We ran DFT-r2SCAN on orthorhombic MgCd$_{2}$Zn$_{2}$O$_{5}$ [Imm2] and found that its theoretical band gap is 0.75 eV.

We ran DFT-HSE06 on orthorhombic WPt [Amm2] and found that its theoretical band gap is 0.00 eV.